{"compound": "Ti3CrCN3", "space_group": "R3m, No. 160", "system": "tin replacing titanium (site 1 of 3), 8.33% Sn doping", "method": "hybrid DFT (HSE06)", "net spin magnetization integrated over the cell [Bohr magnetons]": 8.969, "largest on-site spin moment [Bohr magnetons]": 2.435}
{"compound": "scandium indium gallium nitride ScIn3GaN5", "space_group": "R3m, No. 160", "method": "HISS", "calculated minimum direct band gap [eV]": 2.089, "hole eff. mass (directional harmonic avg.) [m_e]": 0.649}
{"compound": "MoVS3Se", "space_group": "P1", "system": "Sb substituting for Mo (next to 4 S and 2 Se), 1 in 4", "method": "DFT (r2SCAN)", "near-Fermi-level density of states (DOS, window half-width ≈ 0.4 eV) [states/eV per atom]": 0.502}
{"compound": "TaRu6Ga5 intermetallic", "space_group": "Cmmm, No. 65", "system": "(010) surface plane, 12.8-Å-thick slab", "method": "rMS-RPBEl", "remark": "doubtful: it includes the strain energy of another functional's geometry", "surface formation energy [J m⁻²]": 1.9}
{"compound": "GeSi5", "space_group": "P2, No. 3", "system": "neutral germanium vacancy, 48-atom cell, Ge-rich growth conditions", "method": "DFT (r2SCAN)", "E_form [eV]": 4.0}
{"compound": "indium gallium phosphide InGa2P3", "space_group": "Pmn21, No. 31", "system": "neutral antisite indium on the gallium sublattice (site 2 of 2), periodic cell with 24 atoms", "method": "DFT (PBEsol)", "calculated width of the largest electronic gap close to EF [eV]": 1.095, "calculated energy gap between occupied and unoccupied states [eV]": 1.095}
{"compound": "TaSn intermetallic", "space_group": "P213, No. 198", "system": "(001) surface plane, 13.5-Å-thick slab", "method": "DFT (PBEsol)", "near-Fermi-level density of states (DOS, window half-width ≈ 0.2 eV) [states/eV per atom]": 0.497}
{"compound": "barium scandium silicide BaScSi", "space_group": "P4/nmm, No. 129", "system": "aluminum replacing silicon, 1 in every 8 substituted", "method": "DFT (r2SCAN)", "unit-cell edge length a [Å]": 4.871, "lattice constant c [Å]": 7.497, "doped-site bond distance d_avg, averaged over the 4 nearest neighbours [Å]": 2.864, "relative variation of the volume per atom [%]": 1.544}